DFT results

Crystal & Space group & Functional & Near-Fermi-level density of states (DOS, window half-width ≈ 0.4 eV) [states/eV per atom] \\
\hline
tetragonal barium palladium silver antimonide Ba2Pd3AgSb4 & P-4m2 & OFR2 & 0.457 \\